{"formula": "the product complex of the gas-phase ligand exchange Si(CH3)4 + AlH3 → SiH(CH3)3 + AlH2(CH3)", "case": "singlet", "xc": "ωB97X-D3(BJ)", "Al-C bond distance (bond that forms during the reaction) [Å]": 1.96, "Mayer bond order of the new Al–C bond made by the reaction": 1.06}
{"formula": "surface dissociation step SiClF* + * → SiCl* + F* on Si/Ti-terminated Ti5Si3(0001)", "xc": "optB88-vdW//rev-vdW-DF2", "remark": "the same calculation in rev-vdW-DF2 missed its lab check; the program warned about an electronic state; the barrier may be too low, as DFT didn't follow the whole path", "E_TS − E_IS, with the adsorbed reactant as initial state [eV]": 0.35}
{"formula": "otherwise clean Si(001)-(2×1) with a Ge top layer", "case": "reaction Si2H5* → SiH(SiH3)* + H* (decomposition of an adsorbed fragment; the group's H moves to a surface Ge atom that is two bonds from its site, and its Si atom bonds to a surface Ge atom that is two bonds from its site) at the two atoms of one dimer (Ge-Si2H5 and Ge-H), 2.36 nm² cell", "xc": "RPBE//r2SCAN+rVV10", "remark": "not checked against measurements; a state with two lone dangling bonds may have a lower, spin-polarized form", "ΔE_rxn [eV]": 0.30}
{"formula": "Ge-I", "case": "In on a lattice site", "xc": "DD-RSH-CAM", "remark": "an unsure finite-size correction; spin-orbit coupling matters here, and is left out; may be too deep; this method missed its lab check", "E(0/-) - E_VBM [eV]": 0.12, "E_CBM - E(0/-) [eV]": 0.59, "lab value": "Ge (Fd-3m): defect level above the valence band 0.0112 eV (for In, acceptor, ionization energy); Ge (diamond, Fd-3m): defect level above the valence band 0.0112 eV (for In, acceptor, substitutional)"}
{"formula": "Ir3Ge7", "sg": "Im-3m", "case": "r2SCAN structure", "xc": "r2SCAN+SOC + Boltzmann transport with a constant relaxation time", "remark": "the same calculation in r2SCAN missed its lab check on Hall coefficients for a constant mean free path", "ordinary R_H (295 K, B → 0) [×10⁻¹⁰ m³/C]": 52.4}
{"formula": "SiO2(0001) (α-quartz, 9.7 geminal SiOH/nm²)", "case": "ordered monolayer of the aminosilane C10H17NSi (O-H* + R-SiMe2(NMe2) → O-SiMe2R* + HNMe2, R = phenyl), 1.95 molecules per nm², 2 per cell", "xc": "r2SCAN+rVV10 on rev-vdW-DF2 geometries", "remark": "not checked against measurements", "average reaction energy per adsorbate (uncoated surface and gas as reference, negative = favourable) [eV]": -0.94}
{"formula": "gas-phase dissociative electron attachment e⁻ + GaMe2(NHtBu) → GaMe2⁻ + NHtBu", "xc": "r2SCAN-D4//ωB97X-D3(BJ)", "remark": "not checked against measurements", "thermodynamic threshold energy at 0 K [eV]": 2.59}
{"formula": "Si–H oxidation in SiH(SiH3)2–H (Si cluster model) by H2O2(aq)", "case": "3 further explicit waters, etchant at 1 mol/L, multistep oxidation", "xc": "r2SCAN-D4/SMD//B3LYP-D4", "remark": "this method missed its lab check", "free energy of the pre-reaction complex with respect to the isolated reactants at 25 °C [kJ mol⁻¹]": 30.2, "Gibbs free energy of the intermediate (adduct) relative to the separated reactants at 25 °C [kJ mol⁻¹]": 93.9, "Gibbs free energy of TS2 (H–O bond formation, Si–H and O–O bond cleavage) relative to the separated reactants at 25 °C [kJ mol⁻¹]": 103.1, "ΔG_PC relative to isolated reactants (T = 25 °C) [kJ mol⁻¹]": -384.2}
{"formula": "antipolar orthorhombic (Pbca) HfO2", "case": "clamped to the polar phase's (011) plane at +1% biaxial strain, in its own lowest orientation", "xc": "r2SCAN+rVV10", "remark": "not checked against measurements", "energy relative to the polar orthorhombic Pca2_1 film [meV per formula unit]": -14.3}
{"formula": "aqueous conversion of [Ga(C2H5O7P2)(OH)(H2O)2]⁻ (trigonal bipyramidal, singlet, ligand bound by 2 phosphoryl O, protonated at alcohol O and phosphoryl O) to [Ga(C2H6O7P2)(OH)2]⁻ (tetrahedral, singlet, ligand bound by 2 phosphoryl O, protonated at alcohol O and phosphoryl O ×2)", "case": "balanced by liquid water; ligand, in any protonation state: 1-hydroxyethane-1,1-diphosphonate", "xc": "LC-ωPBE-D3(BJ)/SMD//B3LYP-D4 with no outer waters", "remark": "not checked against measurements", "standard free energy change ΔG° at 25 °C [kJ mol⁻¹]": -6.5}
{"formula": "atomic F adsorbed on bare rutile SnO2(110)", "case": "coverage 0.78 per nm²", "xc": "r2SCAN+rVV10", "remark": "the gap nearly closes, so it's sensitive to the cell and method", "distortion energy of the surface on adsorption [eV]": 0.77, "interaction energy of the deformed adsorbate and surface [eV]": -3.37, "ΔE_c,nl on adsorption (nonlocal dispersion term) [eV]": -0.09, "adsorption-induced change in zero-point energy [eV]": 0.05, "highest normal-mode wavenumber of the adsorbate in the harmonic approximation [1/cm]": 602}
{"formula": "Langmuir–Hinshelwood step Si2H6* + F* → SiH3SiH2* + HF* on the (111) surface of Ir precovered with 7.8 F per nm²", "case": "1.03 nm² cell", "xc": "rev-vdW-DF2", "remark": "this method missed its lab check on clean surfaces' barriers; an adsorbed state may be short-lived; only a state on top of the layer, and a chemisorbed one may have been missed; it may split as it lands; only an estimate, as no saddle converged; a reactant or product has no intact minimum; the top lies below the separated reactants or products", "transition-state energy relative to the separately adsorbed reactants [eV]": -0.66}
{"formula": "formation of the GaBr2⁺/H⁻ ion pair in electron collisions with free GaHBr2 molecules", "xc": "CCSD(T)//ωB97X-D3(BJ)", "remark": "not checked against measurements", "thermodynamic threshold energy at 0 K [eV]": 10.30}
{"formula": "FeSi-type RuSi", "sg": "P213", "case": "interstitial F, with the pure elements as reservoirs", "xc": "HSE06", "remark": "an unsure finite-size correction; a lower state may be missing; not checked against measurements", "energy of defect formation with the Fermi level at the gap centre [eV]": 2.08, "stable charge state q at midgap E_F [e]": 0.00, "defect formation energy at the valence band maximum (q = +1) [eV]": 1.75, "defect formation energy at the valence band maximum (q = 0) [eV]": 2.08}
{"formula": "gaseous IrI2⁺", "case": "cation of: iridium diiodide", "xc": "ωB97M-V//ωB97X-D3(BJ)", "remark": "a ground state's spin is unsure", "2S+1 (ground state)": 3}
{"formula": "TiSi", "sg": "Pnma", "case": "interstitial N, most stable site, N next to 4 Ti and 2 Si", "xc": "r²SCAN", "QTAIM atomic charge q(N) [e]": -1.82, "Bader atomic volume of nitrogen [Å^3]": 10.6}